DFT results

## Pb7S2Te5 in P-1, Sb substituting for Pb (next to 6 Te), 1 in 14
HSE06 results
remark: doubtful
energy of substitution: 1.5 eV

## Ga4Al2P3Sb3 in Pm
LDA results
theoretical energy of the lowest unoccupied state relative to the highest occupied state: 0.051 eV